Simulation summary

Ta2NbSi6 (tantalum niobium silicide) [C222, no. 21], (0 0 1) face, 13.1 Å slab
functional: PBE
D(E) averaged from about 0.2 eV below to about 0.2 eV above E_F: 0.650 states/eV per atom

TiWC (titanium tungsten carbide) [P3m1, no. 156], (11-20) face, 7.5 Å slab
functional: PBE
D(E) averaged from about 0.2 eV below to about 0.2 eV above E_F: 0.782 states/eV per atom